formula	theory	remark	ΔrE for separately adsorbed species [eV]
transformation of surface-bound Mo(NH3)F2 into surface-bound Mo(NH2)(HF)F on the Mo/N-terminated (001) facet of β-phase Mo2N	optB88-vdW//rev-vdW-DF2	this method puts whole depositions too far uphill	0.95